Computed values

Crystal & System & Theory & Remark & Result \\
\hline
single gas-phase pair of neutral Sb and Cs atoms & for the lowest state found, signed by the polarity of the cesium end & scalar-relativistic r²SCAN & - & dipole moment function μ(R) at R = 0.35 Å 4.28 D; dipole moment function μ(R) at R = 0.4 Å 1.35 D; dipole moment function μ(R) at R = 0.45 Å 0.11 D; dipole moment function μ(R) at R = 0.5 Å -0.56 D; dipole moment function μ(R) at R = 0.6 Å 1.14 D; dipole moment function μ(R) at R = 0.7 Å 0.28 D \\
an isolated pair of neutral Li and Cd atoms & lowest electronic state found, positive if the Cd end is positive & scalar-relativistic r²SCAN & - & dipole moment function μ(R) at R = 2.4 Å -0.81 D; dipole moment function μ(R) at R = 2.6 Å -0.96 D \\
gaseous TiCp2I2 & - & PBE0-D3(BJ) & - & μ 5.72 D; HOMO energy, E$_{HOMO}$ -6.36 eV; calculated H-L gap 3.58 eV; ZPVE 454.4 kJ mol⁻¹; standard molar entropy at 298 K 485 J/(mol K); harmonic frequency of the mode with the highest IR intensity 847 cm-1 \\
gaseous Pb(OH)2 & - & PBE0-D3(BJ) & - & μ 3.48 D; HOMO energy, E$_{HOMO}$ -7.71 eV; calculated H-L gap 5.63 eV; ZPVE 67.2 kJ mol⁻¹; standard molar entropy at 298 K 308 J/(mol K); harmonic frequency of the mode with the highest IR intensity 522 cm-1 \\
gaseous WO2HF & - & PBE0-D3(BJ) & - & μ 2.04 D; HOMO energy, E$_{HOMO}$ -9.70 eV; calculated H-L gap 6.64 eV; ZPVE 42.0 kJ mol⁻¹; standard molar entropy at 298 K 309 J/(mol K); harmonic frequency of the mode with the highest IR intensity 1034 cm-1 \\
gaseous In(C9H11F6N2O)(Me)2 (C9H11F6N2O has SMILES CN(C)CCN=C(C=C([O-])C(F)(F)F)C(F)(F)F) & from the crystal with space group P21/c, 4 formula units per primitive cell, an ordered model of a disordered crystal & rev-vdW-DF2 & - & μ 7.71 D; harmonic frequency of the softest vibrational mode 18 cm-1; average indium–oxygen bond length 2.292 Å; average indium–nitrogen bond length 2.438 Å; average indium–carbon bond length 2.164 Å \\
single gas-phase pair of neutral Ga and I atoms & for the lowest state found, signed by the polarity of the iodine end & scalar-relativistic r²SCAN & - & dipole moment function μ(R) at R = 2.2 Å 0.11 D \\
an isolated pair of neutral B and Tl atoms & lowest electronic state found, positive if the Tl end is positive & scalar-relativistic r²SCAN & - & dipole moment function μ(R) at R = 1.8 Å 1.84 D; dipole moment function μ(R) at R = 2 Å 2.06 D \\
gaseous MoF3Cl2 & name: dichlorotrifluoromolybdenum & ωB97M-V without VV10//ωB97X-D3(BJ) & - & dipole moment μ 0.34 D \\
gaseous FeF & - & PBE0-D3(BJ) & a ground state's spin is unsure & μ 2.17 D; HOMO energy, E$_{HOMO}$ -5.96 eV; calculated H-L gap 2.97 eV; ZPVE 3.9 kJ mol⁻¹; standard molar entropy at 298 K 241 J/(mol K); harmonic frequency of the mode with the highest IR intensity 658 cm-1 \\
gaseous IrCl(PF3) & name: chloro(trifluorophosphine)iridium & ωB97M-V without VV10//ωB97X-D3(BJ) & - & dipole moment μ 2.73 D \\
gaseous RuO3(NH2)(OH) & - & ωB97X-D3(BJ) & a species has a lower, rearranged form & μ 2.05 D \\
an isolated pair of neutral H and Cd atoms & lowest electronic state found, positive if the Cd end is positive & scalar-relativistic r²SCAN & - & dipole moment function μ(R) at R = 0.05 Å -0.16 D; dipole moment function μ(R) at R = 0.07 Å -0.16 D; dipole moment function μ(R) at R = 0.1 Å -0.18 D; dipole moment function μ(R) at R = 0.125 Å -0.20 D; dipole moment function μ(R) at R = 0.15 Å -0.22 D; dipole moment function μ(R) at R = 0.2 Å -0.22 D \\
gaseous [Ag(OEt)]2 & - & PBE0-D3(BJ) & - & μ 0.00 D; HOMO energy, E$_{HOMO}$ -6.14 eV; calculated H-L gap 4.02 eV; ZPVE 363.2 kJ mol⁻¹; standard molar entropy at 298 K 469 J/(mol K); harmonic frequency of the mode with the highest IR intensity 1142 cm-1 \\
gaseous Hf(CH3)2Cp2 & - & PBE0-D3(BJ) & - & molecular dipole moment 1.90 D; HOMO eigenvalue -6.86 eV; calculated H-L gap 6.06 eV; zero-point vibrational energy 627.8 kJ mol⁻¹; standard molar entropy at 298 K 491 J/(mol K) \\
gaseous IrF2 & name: iridium difluoride & ωB97M-V without VV10//ωB97X-D3(BJ) & - & dipole moment μ 0.00 D \\
an isolated pair of neutral Br and Os atoms & lowest electronic state found, positive if the Os end is positive & scalar-relativistic r²SCAN & - & dipole moment function μ(R) at R = 0.35 Å -2.33 D; dipole moment function μ(R) at R = 0.4 Å -0.93 D; dipole moment function μ(R) at R = 0.45 Å -1.32 D; dipole moment function μ(R) at R = 0.5 Å -3.73 D; dipole moment function μ(R) at R = 0.6 Å -3.06 D; dipole moment function μ(R) at R = 0.7 Å -2.51 D \\
single gas-phase pair of neutral Ar and Hg atoms & for the lowest state found, signed by the polarity of the mercury end & scalar-relativistic r²SCAN & - & dipole moment function μ(R) at R = 0.7 Å -0.77 D; dipole moment function μ(R) at R = 0.8 Å 0.57 D; dipole moment function μ(R) at R = 0.9 Å 0.07 D; dipole moment function μ(R) at R = 1 Å -0.83 D; dipole moment function μ(R) at R = 1.1 Å -1.74 D; dipole moment function μ(R) at R = 1.2 Å -2.54 D \\
gaseous Si(SiMe3)(OMe)3 & - & PBE0-D3(BJ) & - & μ 1.07 D; HOMO energy, E$_{HOMO}$ -7.05 eV; calculated H-L gap 6.80 eV; ZPVE 630.3 kJ mol⁻¹; standard molar entropy at 298 K 586 J/(mol K); harmonic frequency of the mode with the highest IR intensity 1134 cm-1 \\
single gas-phase pair of neutral Co and Pb atoms & for the lowest state found, signed by the polarity of the lead end & scalar-relativistic r²SCAN & - & dipole moment function μ(R) at R = 0.35 Å -2.62 D; dipole moment function μ(R) at R = 0.4 Å -2.83 D; dipole moment function μ(R) at R = 0.45 Å -0.41 D; dipole moment function μ(R) at R = 0.5 Å -0.31 D; dipole moment function μ(R) at R = 0.6 Å 0.71 D; dipole moment function μ(R) at R = 0.7 Å 1.75 D \\
single gas-phase pair of neutral Cr and Te atoms & for the lowest state found, signed by the polarity of the tellurium end & scalar-relativistic r²SCAN & - & dipole moment function μ(R) at R = 2.2 Å -4.20 D \\
single gas-phase pair of neutral K and V atoms & for the lowest state found, signed by the polarity of the vanadium end & scalar-relativistic r²SCAN & - & dipole moment function μ(R) at R = 0.2 Å -2.60 D; dipole moment function μ(R) at R = 0.25 Å -2.90 D; dipole moment function μ(R) at R = 0.3 Å -3.20 D; dipole moment function μ(R) at R = 0.35 Å -2.16 D; dipole moment function μ(R) at R = 0.4 Å 0.75 D; dipole moment function μ(R) at R = 0.45 Å 2.15 D \\
gaseous GeF2(NH2)2 & name: diaminodifluorogermane & ωB97M-V without VV10//ωB97X-D3(BJ) & - & dipole moment μ 2.47 D \\
gaseous Cr(acnac)3 & acnac: 4-methylamino-3-penten-2-onato & PBE0-D3(BJ) & - & μ 2.22 D; HOMO energy, E$_{HOMO}$ -5.17 eV; calculated H-L gap 4.17 eV; ZPVE 1215.1 kJ mol⁻¹; standard molar entropy at 298 K 780 J/(mol K); harmonic frequency of the mode with the highest IR intensity 1574 cm-1 \\
gaseous Si(NEt2)(OMe)3 & name: (diethylamino)trimethoxysilane & ωB97M-V without VV10//ωB97X-D3(BJ) & - & dipole moment μ 1.00 D \\
gaseous TaCl4(NHiPr) & - & PBE0-D3(BJ) & - & μ 3.62 D; HOMO energy, E$_{HOMO}$ -8.16 eV; calculated H-L gap 4.97 eV; ZPVE 304.2 kJ mol⁻¹; standard molar entropy at 298 K 502 J/(mol K); harmonic frequency of the mode with the highest IR intensity 358 cm-1 \\
gaseous In(OMe)2 & name: dimethoxoindium & ωB97M-V without VV10//ωB97X-D3(BJ) & - & dipole moment μ 2.87 D \\
gaseous YCl2I & name: dichloroiodoyttrium & ωB97M-V without VV10//ωB97X-D3(BJ) & - & dipole moment μ 0.05 D \\
gaseous SiH2BrI & name: bromoiodosilane & ωB97M-V without VV10//ωB97X-D3(BJ) & - & dipole moment μ 0.96 D \\
single gas-phase pair of neutral Ni and Kr atoms & for the lowest state found, signed by the polarity of the krypton end & scalar-relativistic r²SCAN & - & dipole moment function μ(R) at R = 0.25 Å 5.04 D; dipole moment function μ(R) at R = 0.3 Å 1.33 D; dipole moment function μ(R) at R = 0.35 Å 1.08 D; dipole moment function μ(R) at R = 0.4 Å 1.40 D; dipole moment function μ(R) at R = 0.45 Å 4.02 D; dipole moment function μ(R) at R = 0.5 Å 2.07 D \\
gaseous FeCp(SiH3)(CO) & name: carbonyl(cyclopentadienyl)(silyl)iron & ωB97M-V without VV10//ωB97X-D3(BJ) & - & dipole moment μ 2.69 D \\
an isolated pair of neutral Ti and Rb atoms & lowest electronic state found, positive if the Rb end is positive & scalar-relativistic r²SCAN & - & dipole moment function μ(R) at R = 2 Å 3.83 D; dipole moment function μ(R) at R = 2.2 Å 4.78 D; dipole moment function μ(R) at R = 2.4 Å 5.26 D; dipole moment function μ(R) at R = 2.6 Å 5.60 D; dipole moment function μ(R) at R = 2.8 Å 5.88 D \\